Computed values

r2SCAN gives CuNiCl3I (P1) (remark: not the ground state; doubtful: it includes the strain energy of another functional's geometry) a formation energy of -0.62 eV/atom. DSH gives molybdite (MoO3) ((100) biaxial strain, ε = +0.8%) a calculated band gap of 4.03 eV. In experiments on unstrained MoO3 (Pnma), the band gap is 2.9 eV.